DFT results

Calculations on YNi3AlTl (space group Imma) with DFT-r2SCAN yield a density of states within about 0.4 eV of the Fermi energy of 0.776 states/eV per atom and an alloy formation enthalpy from the Cmmm parent compounds YNi₃Al₂ and YNi₃Tl₂ of 9.503 meV per atom.
With HSE12, we obtain for a Rh₃Ti₂(001) slab (space group I4/mmm) (7.5 Å film) a workfunction of 4.12 eV.
Calculations on Zn substituting for Au in AuCu4Sn3 (space group Pmm2) (1 in 4) with r2SCAN+SOC (remark: doubtful: it includes the strain energy of another functional's geometry) yield a substitution energy E_sub of -0.01 eV.
Calculations on a neutral S antisite on the Ni site (S_Ni) (site 2 of 2) in Ni₃Cs₂S₄ (space group Fmmm) (36-atom cell, from the pure elements) with DFT (LDA) (remark: doubtful: it includes the strain energy of another functional's geometry) yield a formation energy E_f of 1.41 eV.
Calculations on TlCs₂Sb (space group Imm2) with DFT-HSE06 yield a calculated smallest direct gap of 0.894 eV.
Calculations on a Pd₂B(001) slab (space group Pnnm) (6.2 Å film) with r2SCAN+SOC (remark: doubtful) yield a density of states within about 0.2 eV of the Fermi energy of 0.415 states/eV per atom.
Calculations on a neutral Ir antisite on the Al site (Ir_Al) (next to 3 Al and 3 Ir) in Al₃Ir₂Ca₂ (space group C2/m) (28-atom cell) with DFT-HSE06 yield a density of states within about 0.4 eV of the Fermi energy of 0.395 states/eV per atom.
Calculations on Ca incorporated on the Ta sublattice (Ca_Ta) in TaSi₂ (space group P3₁12) (1 in 9) with DFT-PBEsol yield a substitution energy E_sub of 2.59 eV.
With DFT-HSE06, we obtain for scheelite SrWO4 (space group I41/a) a calculated maximum gap around the Fermi energy of 6.176 eV and a calculated E_gap (HOMO-LUMO) of 6.176 eV.
Calculations on CrSb₃Se₆S₂ (space group C2/m) with r2SCAN+rVV10 yield a ΔHf of -0.37 eV per atom.
Calculations on Au incorporated on the In sublattice (Au_In) in InPd₃ (space group Pm-3m) (1 in 8) with DFT-HSE06 yield a density of states within about 0.4 eV of the Fermi energy of 0.501 states/eV per atom.
With DFT-PBEsol, we obtain for a La₃NPBi(010) slab (space group P2₁/m) (4.3 Å film) an IP of 3.08 eV.
Calculations on Nb2AuC (space group R3m) with PET-OMat-S (machine-learned potential) (remark: without LO-TO splitting) yield an ω_max(Γ) of 644 cm-1.
Calculations on a neutral Mo vacancy in Ta6WMo (space group I4/mmm) (32-atom cell) with DFT-r2SCAN yield a density of states within about 0.4 eV of the Fermi energy of 1.028 states/eV per atom.
Calculations on a Ga₃NiBa(100) slab (space group I4mm) (4.4 Å film) with DFT-HSE06 (remark: doubtful: it includes the strain energy of another functional's geometry) yield a surface formation energy of 0.80 J/m2.
With DFT-HSE06, we obtain for a TlRbI₂(10-10) slab (space group R-3m) (7.2 Å film) a calculated energy gap of 3.25 eV.
Calculations on Cd2HgTe3 (space group Imm2) with MS-PBEl yield a calculated smallest direct gap of 0.281 eV.
Calculations on Ta₂Y₅O₁₂ (space group C2/m) with MACE-MPA-0 (machine-learned potential) yield a Voigt–Reuss–Hill shear modulus of 62.10 GPa, a VRH-averaged elastic modulus E of 163.1 GPa, an ω_max(Γ) of the simulation cell of 680.6 cm-1, a VRH Poisson's ratio of 0.314, a speed of sound (longitudinal, polycrystalline) of 5.987 km s⁻¹ and a polycrystalline shear wave velocity of 3.120 km s⁻¹.
With DFT-r2SCAN, we obtain for a ZnCuTe₂(11-20) slab (space group P3m1) (4.1 Å film) a workfunction of 5.46 eV.
Experiment gives undoped ZrSiO4 (body-centred tetragonal, I41/amd) a band gap of 6.5 eV (approximate). With DFT (LDA), we obtain for Na incorporated on the Si sublattice (Na_Si) in ZrSiO₄ (space group I4₁/amd) (1 in 6) a calculated maximum gap around the Fermi energy of 2.759 eV and a calculated E_gap (HOMO-LUMO) of 0.000 eV.
Calculations on LaH2Cl (space group R-3m) with rVV10 yield an elastic stiffness c13 of 12.42 GPa, an elastic stiffness c33 of 40.45 GPa, an elastic stiffness c44 of 11.34 GPa and a VRH Poisson's ratio of 0.249.
Calculations on a 2D slab of ordered Hf₀.₇₅Ti₀.₂₅Bi (space group Pmmn) (1 layer) with DFT (LDA) (remark: doubtful) yield a density of states within about 0.2 eV of the Fermi energy of 0.561 states/eV per atom.
With PET-OMat-S (machine-learned potential), we obtain for an Al₃AgTi₂(11-20) slab (space group P3m1) (7.3 Å film) a surface formation energy of 1.28 J/m2.
With DFT-PBEsol, we obtain for Mn8Ge (space group I4/mmm) a mean atomic volume of 10.7 Å³/atom.
With BEEF-vdW, we obtain for Sn₃Pt₁₂Ti (space group P4/mmm) a density of states within about 0.4 eV of the Fermi energy of 0.371 states/eV per atom.
With DFT-HSE06, we obtain for W₃Ta₅ (space group Im-3m) a ΔHf of -0.05 eV per atom.
Calculations on Ni₂HfSi₂ (space group I4/mmm) with r2SCAN+rVV10 yield a density of states within about 0.4 eV of the Fermi energy of 0.523 states/eV per atom.
With DFT-HSE06, we obtain for Ca₄GeTe₄Se (space group I4) an alloy formation enthalpy from the I4 parent compounds Ca₄GeSe₅ and Ca₄GeTe₅ of 9.459 meV per atom.
With DFT-r2SCAN, we obtain for the (001) surface of Na3NbSe4 (space group I-43m) (18.4 Å film) an electron affinity χ of 4.36 eV.
With r2SCAN+D3(BJ)-ATM, we obtain for a neutral Li-site vacancy (v_Li) in VLiF₆ (space group C2/m) (32-atom cell, from the pure elements) a formation energy E_f of 8.25 eV.
With rev-vdW-DF2, we obtain for Rh substituting for Pt (11-fold site) in Pt2Si (space group P31m) (1 in 18) a density of states within about 0.4 eV of the Fermi energy of 0.273 states/eV per atom.
With DFT-HSE06, we obtain for an ordered Cd₀.₅Hg₀.₅Te(110) slab (space group I-42d) (11.5 Å film) a mean distance to the closest neighbouring atom of 2.795 Å, a separation of the film's two opposite outermost atomic planes of 9.681 Å and a minimum nearest-neighbour distance of 2.766 Å.